First-principles data

With DFT (PBEsol), we obtain for PtCo₂Fe (space group P2/m) an average volume per atom of 12.1 Å³ per atom.

With SevenNet-l3i5 (machine-learned potential), we obtain for HgPtSi (space group F-43m) an average volume per atom of 19.6 Å³ per atom.